Cs2KCrH6 (space group Fm-3m, No. 225) by r2SCAN => first-order pressure coefficient of the electronic gap 71.1 meV/GPa, calculated band gap volume deformation potential -1.59 eV, calculated direct band gap deformation potential ∂Eg,dir/∂ln V -1.71 eV, normalized volume derivative of the magnetic moment, (V/M)(dM/dV) 0.11, bulk modulus 22.4 GPa
CsScTe2 (space group R-3m, No. 166) by r2SCAN+rVV10 => first-order pressure coefficient of the electronic gap -81.0 meV/GPa, calculated band gap volume deformation potential 2.71 eV, calculated direct band gap deformation potential ∂Eg,dir/∂ln V 1.51 eV, bulk modulus 33.5 GPa
CaLa2PdO6 (space group P2_1/c, No. 14) by r2SCAN => first-order pressure coefficient of the electronic gap 22.7 meV/GPa, calculated band gap volume deformation potential -3.33 eV, calculated direct band gap deformation potential ∂Eg,dir/∂ln V -3.43 eV, bulk modulus 147 GPa
SrCaAgBi (space group F-43m) by r2SCAN+rVV10 => first-order pressure coefficient of the electronic gap -43.0 meV/GPa, calculated band gap volume deformation potential 1.67 eV, calculated direct band gap deformation potential ∂Eg,dir/∂ln V -0.25 eV, bulk modulus 39.0 GPa
BiZn2O2(PO4) (space group Pnma, No. 62) by r2SCAN => first-order pressure coefficient of the electronic gap 2.7 meV/GPa, calculated band gap volume deformation potential -0.29 eV, calculated direct band gap deformation potential ∂Eg,dir/∂ln V -0.45 eV, bulk modulus 108 GPa
CuCoSiS4 (space group Imma, No. 74) by r2SCAN => first-order pressure coefficient of the electronic gap 3.7 meV/GPa, calculated band gap volume deformation potential -0.43 eV, calculated direct band gap deformation potential ∂Eg,dir/∂ln V -1.01 eV, bulk modulus 116 GPa
In3AsSe3 (space group Pmn2_1, No. 31) by r2SCAN+rVV10 => first-order pressure coefficient of the electronic gap 21.6 meV/GPa, calculated band gap volume deformation potential -0.68 eV, calculated direct band gap deformation potential ∂Eg,dir/∂ln V -0.68 eV, bulk modulus 31.6 GPa
MgRh2SnO6 (space group R3, No. 146) by r2SCAN => first-order pressure coefficient of the electronic gap 14.8 meV/GPa, calculated band gap volume deformation potential -3.00 eV, calculated direct band gap deformation potential ∂Eg,dir/∂ln V -3.01 eV, bulk modulus 203 GPa
Ca2TeF2 (space group I4/mmm, No. 139) by r2SCAN => first-order pressure coefficient of the electronic gap 14.5 meV/GPa, calculated band gap volume deformation potential -0.86 eV, calculated direct band gap deformation potential ∂Eg,dir/∂ln V -0.86 eV, bulk modulus 59.2 GPa
ZnCoO3 (space group P-1) by r2SCAN+U => first-order pressure coefficient of the electronic gap -11.4 meV/GPa, calculated band gap volume deformation potential 2.14 eV, calculated direct band gap deformation potential ∂Eg,dir/∂ln V 2.25 eV, normalized volume derivative of the magnetic moment, (V/M)(dM/dV) 1.00, bulk modulus 188 GPa
HfVSi2O7 (space group C2) by r2SCAN+U => first-order pressure coefficient of the electronic gap -26.0 meV/GPa, calculated band gap volume deformation potential 4.19 eV, calculated direct band gap deformation potential ∂Eg,dir/∂ln V 4.23 eV, normalized volume derivative of the magnetic moment, (V/M)(dM/dV) 0.05, bulk modulus 161 GPa
BaNi2(AsO4)2 (space group R-3) by r2SCAN+U => first-order pressure coefficient of the electronic gap 20.0 meV/GPa, calculated band gap volume deformation potential -1.13 eV, calculated direct band gap deformation potential ∂Eg,dir/∂ln V -1.13 eV, normalized volume derivative of the magnetic moment, (V/M)(dM/dV) 0.00, bulk modulus 56.6 GPa
Zn7(SO4)2(OH)10 (space group P-1, No. 2) by r2SCAN => first-order pressure coefficient of the electronic gap 25.4 meV/GPa, calculated band gap volume deformation potential -1.61 eV, calculated direct band gap deformation potential ∂Eg,dir/∂ln V -1.01 eV, bulk modulus 63.5 GPa
IrPTe (space group Pca2_1, No. 29) by r2SCAN => first-order pressure coefficient of the electronic gap -10.1 meV/GPa, calculated band gap volume deformation potential 1.65 eV, calculated direct band gap deformation potential ∂Eg,dir/∂ln V -0.65 eV, bulk modulus 164 GPa
Ba2Mn3(SeO3)6 (space group P2_1/c, No. 14) by r2SCAN+U => first-order pressure coefficient of the electronic gap -50.7 meV/GPa, calculated band gap volume deformation potential 2.17 eV, calculated direct band gap deformation potential ∂Eg,dir/∂ln V 2.11 eV, normalized volume derivative of the magnetic moment, (V/M)(dM/dV) 0.09, bulk modulus 42.7 GPa
CaP7 (space group P21/c) by r2SCAN => first-order pressure coefficient of the electronic gap -36.3 meV/GPa, calculated band gap volume deformation potential 1.57 eV, calculated direct band gap deformation potential ∂Eg,dir/∂ln V 1.59 eV, bulk modulus 43.3 GPa
C7H7NO3S (space group P-1, No. 2) by r2SCAN+rVV10 => first-order pressure coefficient of the electronic gap -111 meV/GPa, calculated band gap volume deformation potential 1.54 eV, calculated direct band gap deformation potential ∂Eg,dir/∂ln V 1.42 eV, bulk modulus 13.9 GPa
RbMnF4·H2O (space group C2/c, No. 15) by r2SCAN+U => first-order pressure coefficient of the electronic gap -68.4 meV/GPa, calculated band gap volume deformation potential 1.55 eV, normalized volume derivative of the magnetic moment, (V/M)(dM/dV) 0.08, bulk modulus 22.6 GPa
ordered Ba0.8Ca0.2ZrO3 (space group P4/m, No. 83) by r2SCAN => first-order pressure coefficient of the electronic gap 14.9 meV/GPa, calculated band gap volume deformation potential -2.45 eV, bulk modulus 164 GPa
CaAg6F8 (space group R-3, No. 148) by r2SCAN => first-order pressure coefficient of the electronic gap 9.3 meV/GPa, calculated band gap volume deformation potential -0.43 eV, calculated direct band gap deformation potential ∂Eg,dir/∂ln V -0.56 eV, bulk modulus 45.8 GPa
NH4NaMnP2O7·3H2O (space group Cc, No. 9) by r2SCAN+U => first-order pressure coefficient of the electronic gap 30.3 meV/GPa, calculated band gap volume deformation potential -1.42 eV, calculated direct band gap deformation potential ∂Eg,dir/∂ln V -1.63 eV, normalized volume derivative of the magnetic moment, (V/M)(dM/dV) 0.01, bulk modulus 46.8 GPa
NiSbAsO6 (space group P-31c, No. 163) by r2SCAN+U => first-order pressure coefficient of the electronic gap 29.3 meV/GPa, calculated band gap volume deformation potential -4.39 eV, normalized volume derivative of the magnetic moment, (V/M)(dM/dV) -0.02, bulk modulus 150 GPa
CaZn2Sb2 (space group P-3m1, No. 164) by r2SCAN+rVV10 => first-order pressure coefficient of the electronic gap 38.3 meV/GPa, calculated band gap volume deformation potential -2.00 eV, calculated direct band gap deformation potential ∂Eg,dir/∂ln V -2.00 eV, bulk modulus 52.3 GPa
C12H10Cl2CsN2O4 (space group P-1, No. 2) by r2SCAN+rVV10 => first-order pressure coefficient of the electronic gap -76.8 meV/GPa, calculated band gap volume deformation potential 0.96 eV, calculated direct band gap deformation potential ∂Eg,dir/∂ln V 0.88 eV, bulk modulus 12.5 GPa